Simulation summary

We ran rSCAN on MnPdSeS$_3$ (Cm, no. 8) (uniaxial [010] strain of -0.8%) and found that its largest spin moment on one atom is 3.160 μB.
We ran MACE-MPA-0 (machine-learned potential) on Ti3Pt3Ge2Si (Imm2) and found that its volume is 17.7 Å³ per atom.
We ran BEEF-vdW on Ru$_2$Mo$_2$Si$_3$Ge (P4mm, no. 99) (lattice parameters set to Co$_2$Mo$_2$Si$_3$Ge values) (remark: doubtful) and found that its density of states within about 0.2 eV of the Fermi level is 0.611 states/eV per atom.
When Ni$_8$CuAu$_3$ (P-6m2, no. 187) is calculated with EAM (force field), the bulk modulus is 135 GPa.